Calculated properties

SnGe4Se5 [Immm]
functional: DFT-r2SCAN
formation energy: -0.2 eV/atom

In3AlSn4 [Cmmm]
functional: MS-PBEl
remark: doubtful: it includes the strain energy of another functional's geometry
formation energy: 0.0 eV/atom

Au2Mg3 [R-3m]
functional: RPA@r2SCAN
formation energy: -0.3 eV/atom

HfVSi4C6 [Cm]
functional: DFT-HSE06
remark: doubtful: it includes the strain energy of another functional's geometry
formation energy: -0.1 eV/atom